DFT results

Compound, Symmetry, System, Functional, Remark, Result
AuIn2, #62, (010) plane strained biaxially by -1%, DFT-r2SCAN, doubtful, strain energy 1.830 meV per atom
VSn, #191, (10-10) plane strained biaxially by +1%, SevenNet-l3i5 (machine-learned potential), -, strain energy 2.120 meV per atom; average of the two in-plane principal stresses (tension taken as positive) 1.702 GPa
MoCuAl2, P4/mmm, "+2.4% biaxial strain in the (100) plane, other dimensions held", PET-MAD-S 1.6 (machine-learned potential), -, strain energy 15.12 meV per atom; average of the two in-plane principal stresses (tension taken as positive) 6.736 GPa
BaRh3Zn2, #191, (0001) plane strained biaxially by -2.4%, PET-OMat-S (machine-learned potential), -, strain energy 12.61 meV per atom; average of the two in-plane principal stresses (tension taken as positive) -4.735 GPa
NdGaO3, #62, (001) plane strained biaxially by +3%, MACE-MPA-0 (machine-learned potential), -, strain energy 16.30 meV per atom; average of the two in-plane principal stresses (tension taken as positive) 6.869 GPa
TaCo, Pm-3m, -3% biaxial strain in the (001) plane, PET-OMat-S (machine-learned potential), not the ground state, strain energy 12.97 meV per atom; average of the two in-plane principal stresses (tension taken as positive) -4.527 GPa
Sn2Ge2Si3, #160, "under biaxial strain of +1.6% in the (0001) plane, other dimensions fixed", GFN1-xTB (tight binding), -, strain energy 5.202 meV per atom; average of the two in-plane principal stresses (tension taken as positive) 1.957 GPa
WCo7, #225, (001) plane strained biaxially by -1%, DFT (LDA), -, strain energy 2.063 meV per atom; average of the two in-plane principal stresses (tension taken as positive) -3.331 GPa
chalcopyrite CdSiP2, -, (001) plane strained biaxially by -1.5%, MACE-MPA-0 (machine-learned potential), -, strain energy 3.086 meV per atom; average of the two in-plane principal stresses (tension taken as positive) -1.514 GPa
HgTe, F-43m, "-3% biaxial strain in the (110) plane, other dimensions held", r2SCAN-L, -, strain energy 18.43 meV per atom; average of the two in-plane principal stresses (tension taken as positive) -2.825 GPa
AuCu5Sn6, #12, "+6.75% shear, axes [001] and [010]", PET-MAD-S 1.6 (machine-learned potential), -, strain energy 5.925 meV per atom; shearing stress (τ) 1.375 GPa
Cu3N, #221, (110) plane strained biaxially by +1.6%, r2SCAN+D3(BJ)-ATM, -, strain energy 3.708 meV per atom; average of the two in-plane principal stresses (tension taken as positive) 2.722 GPa